trigonal lanthanum scandium borate, temperature: 300 | r²SCAN+U | lattice thermal conductivity in its best direction at 300 K by the Boltzmann equation in r2SCAN+U: 2.84 W/(m K) | mean lattice thermal conductivity with one isotope of each element at 300 K by the Boltzmann equation in r2SCAN+U: 2.84 W/(m K) | share of the heat-carrying phonons' scattering that is by four-phonon collisions at 300 K by the Boltzmann equation in r2SCAN+U: 27.5 % | free path beyond which half of the heat is carried at 300 K by the Boltzmann equation in r2SCAN+U: 5.0 nm | lattice thermal conductivity along a at 300 K by the Boltzmann equation in r2SCAN+U: 2.84 W/(m K) | lattice thermal conductivity along b at 300 K by the Boltzmann equation in r2SCAN+U: 2.84 W/(m K); vs experiment: LaSc3(BO3)4 (phase not stated): thermal conductivity = 3.52 W/(m K) (undoped host)